Computed values

Crystal; Symmetry; Case; Method; Remark; Surface energy [J/m²]
IrRh2Ni2Al5; P4/mmm; (110) surface, 6.2 Å film; SG4; doubtful: it includes the strain energy of another functional's geometry; 2.04
BeCd2ZnS4; R3m; (11-20) surface, 3.8 Å film; GGA-PBEsol; -; 0.28
Sc5CN4; I4/m; (100) surface, 10.7 Å film; GGA-PBEsol; -; 1.90
Ir2Rh; Immm, No. 71; (001) surface plane, 8.1-Å-thick slab; GGA-PBEsol; -; 3.53
Pd2AuGa2; P4/mbm, No. 127; (100) surface plane, 10.7-Å-thick slab; GGA-PBEsol; -; 1.41
AlGaN2; P3m1; (11-20) surface, 4.7 Å film; PET-OMAD-S+D3(BJ) (machine-learned potential); -; 2.56
CaRhSiN; P4/nmm, No. 129; (100) surface plane, 3.9-Å-thick slab; GAM; doubtful: it includes the strain energy of another functional's geometry; 1.11
L12 ScRh3; -; (311) surface plane, 3.5-Å-thick slab; HSE; doubtful: it includes the strain energy of another functional's geometry; 2.34
CaZn; R-3m; (11-20) surface, 8.7 Å film; HSE; doubtful: it includes the strain energy of another functional's geometry; 0.73
Mg5La4Y; P4/mmm, No. 123; (101) surface plane, 11.4-Å-thick slab; GGA-PBEsol; -; 0.97
Sc3NiCu2; Cmmm; (010) surface, 20.2 Å film; r2SCAN+rVV10; -; 1.59
CdInSbS; R3m, No. 160; (11-20) surface plane, 6.6-Å-thick slab; HSE; doubtful: it includes the strain energy of another functional's geometry; 0.34
Ru2PtCuAl2; P4/mmm, No. 123; (110) surface plane, 8.5-Å-thick slab; GGA-PBEsol; -; 1.96
Sc2SbBi; Pbcm, No. 57; (010) surface plane, 10.8-Å-thick slab; MACE-MPA-0 (machine-learned potential); -; 0.74
La2Sc; R32, No. 155; (10-10) surface plane, 3.6-Å-thick slab; GGA-PBEsol; -; 1.05
ordered Cd0.5Hg0.5S0.25Te0.75; Cm, No. 8; (010) surface plane, 9.0-Å-thick slab; HISS; doubtful: it includes the strain energy of another functional's geometry; 0.19
Ti5IrGa2; I4/mmm, No. 139; (100) surface plane, 9.0-Å-thick slab; GGA-PBEsol; -; 2.02
Fe2Ir; C2/m; (001) surface, 17.5 Å film; HSE; doubtful: it includes the strain energy of another functional's geometry; 2.46
ScRuPtSn; I-4m2; (100) surface, 10.7 Å film; HISS; doubtful: it includes the strain energy of another functional's geometry; 1.90
YPdGe2; P21/m, No. 11; (110) surface plane, 8.6-Å-thick slab; r²SCAN; -; 0.93
MoPt3; Pmmm, No. 47; (110) surface plane, 9.0-Å-thick slab; EAM (force field); -; 2.07
RuB2; Pmmn; (100) surface, 4.3 Å film; MACE-MPA-0 (machine-learned potential); -; 2.41
Sc3O; P6322, No. 182; (11-20) surface plane, 8.4-Å-thick slab; GGA-PBEsol; -; 1.60
Cd2HgSSe2; Cmc21, No. 36; (010) surface plane, 3.7-Å-thick slab; r²SCAN; -; 0.25
Ag2SnSTe2; Cmc21, No. 36; (100) surface plane, 19.9-Å-thick slab; GGA-PBEsol; -; 0.15
MgZrCo2; Fm-3m; (110) surface, 8.6 Å film; r²SCAN; -; 2.08
Sr2GdO4; Pbam, No. 55; (100) surface plane, 15.3-Å-thick slab; r²SCAN; -; 1.30
LaCu2F6; C2/m, No. 12; (110) surface plane, 7.4-Å-thick slab; GGA-PBEsol; -; 0.27
Sc2GeTe; R3m, No. 160; (11-20) surface plane, 5.9-Å-thick slab; PET-OMAD-S (machine-learned potential); -; 1.21
Rh5Zn4Si; P4/mmm, No. 123; (101) surface plane, 8.7-Å-thick slab; N12; doubtful: it includes the strain energy of another functional's geometry; 2.22
UIr2Ge2; P4/nmm, No. 129; (100) surface plane, 6.2-Å-thick slab; HSE; "not the ground state; doubtful: it includes the strain energy of another functional's geometry"; 1.77
Ba2MgSeO6; Fm-3m, No. 225; (110) surface plane, 11.2-Å-thick slab; GGA-PBEsol; -; 1.14